DFT results

Calculations on Rb4Y3USe8 in R-3m with r2SCAN+rVV10 yield a density-of-states mass of conduction electrons of 0.74 mₑ, an effective conduction band density of states (300 K) of 1.6e+19 per cm³, an E(next same-spin CB) − E(lowest CB) of 0.00 eV, a separation between the spin-up and spin-down conduction band minima of 0.12 eV, an effective mass of a hole (m*_h) of 1.7 mₑ and a valence band DOS mass of 2.2 mₑ. Calculations on GdAl intermetallic in Pbcm, No. 57 with r²SCAN yield a magnetic polarization J of 1.85 T and a DOS spin polarization at E_F of 32 %. With r2SCAN+rVV10 shifted to the HSE06 gap, we obtain for NH4CN7 in P21, No. 4 a direct absorption edge (α = 1 μm⁻¹) of 4.81 eV, a calculated blueshift of the absorption onset from the bandgap of 0.06 eV, a direct absorption edge (α = 10 μm⁻¹) of 5.59 eV, a direct-transition absorption coefficient α(589 nm) of 0.00 per μm and a theoretical maximum power conversion efficiency of a 0.5 μm thick solar cell from direct absorption of 0.0 %. With r²SCAN, we obtain for NbNiAs (niobium nickel arsenide) in Pnma, No. 62 a plasma energy ħω_p of 2.10 eV, a root mean square (RMS) electron velocity on the Fermi surface of 4.20 ×10⁵ m/s, a ρλ of 48.1 ×10⁻¹⁶ Ω m², a smallest intraband plasma frequency of 1.96 eV, a largest principal plasma frequency of 2.16 eV and a product of resistivity and electron mean free path along the most favourable axis of 45.9 ×10⁻¹⁶ Ω m².